Computed values

At the LAK level, Ta2NbRu3GeSi2 [Amm2] (remark: doubtful: it includes the strain energy of another functional's geometry) shows an E_f of -0.57 eV/atom. At the r2SCAN+SOC level, Ta4GaTe3SeS4 [R3m] shows an E_f of -0.87 eV/atom. At the r2SCAN+SOC level, Ca2Pd2Bi [C2/c] (remark: doubtful: it includes the strain energy of another functional's geometry) shows an E_f of -0.77 eV/atom. According to r2SCAN+SOC, Hf2MoPtSi2 [Pmc21] has an E_f of -0.85 eV/atom. According to HSE06+D3(BJ), Sb6SeS5 [P1] (remark: doubtful: it includes the strain energy of another functional's geometry) has an E_f of -0.14 eV/atom. At the r2SCAN level, BaSb2AlGaO7 [R3] shows an E_f of -2.34 eV/atom. At the r2SCAN level, Sr5TaSb3O15 [P3m1] shows an E_f of -2.61 eV/atom. At the HSE06 level, Y2ScTe2 [P4/mbm] (remark: doubtful: it includes the strain energy of another functional's geometry) shows an E_f of -1.14 eV/atom.